Calculated properties

Task: estimate the DFT (PBEsol) result for SnSi2Ge3 [I-4m2].
Answer: G_VRH 46.43 GPa, aggregate Young's modulus Y (VRH) 114.1 GPa, elastic tensor component C11 140.1 GPa, elastic tensor component C12 22.73 GPa, elastic tensor component C13 47.22 GPa and elastic tensor component C33 116.7 GPa

Task: estimate the DFT (PBEsol) result for In2S2Te [I4/mmm].
Answer: ΔEf -0.1 eV/atom

Task: estimate the DFT (PBE) result for Nb3TiO8 [C222] (remark: doubtful: it includes the strain energy of another functional's geometry).
Answer: ΔEf -2.6 eV/atom

Task: estimate the DFT (PBE) result for ZrTi3O8 [C222] (+2.4% shear strain between [100] and [010]) (remark: doubtful: the cells may differ in a second way, such as a distortion that only some of them made, so their differences needn't come from the stated change).
Answer: conduction-band effective mass 0.71 m_0